MgB₁₂H₉ (C2/m); DFT-r2SCAN; bulk modulus: 43 GPa
Y₁₂Cu₁₁WO₂₈ (P1); r2SCAN+U; density: 5.31 g/cm³; energy above competing phases: 39 meV/atom
ScPtGe2As5 (P3m1); r2SCAN+rVV10; formation energy: -0.36 eV per atom
Ca₂SnS₄ (Cmmm); r2SCAN+rVV10; formation energy: -1.61 eV per atom
Hf3CdB4 (P-6m2); DFT-r2SCAN; net magnetic moment: 0.00 μB per atom
MnTiO₃-I; r2SCAN+U; density: 4.59 g/cm³; energy above competing phases: -32 meV/atom [measured: density = 4.54 g/cm³ (pyrophanite, specific gravity of mineral)]
AlTiS₃ (Cm); r2SCAN+rVV10; volume: 18.1 Å³ per atom
Fe₉Si(01-18) surface (R-3m); DFT-r2SCAN; surface energy: 2.46 J/m²
Nb₄P₃N (P6₃/mmc), NM calculation; r2SCAN+rVV10; volume: 14.7 Å³ per atom
NbMoO₂ (Cmc2₁); DFT-r2SCAN; formation energy: -1.99 eV per atom
LaNdMn₄GeSi₃ (Amm2); DFT-r2SCAN; formation energy: -0.63 eV per atom
BaFe₂S₄ (Fddd); DFT-r2SCAN; formation energy: -1.17 eV per atom